Calculated properties

crystal, symmetry, theory, E_f [eV/atom]
LuMn2, Cmcm, r2SCAN, -0.11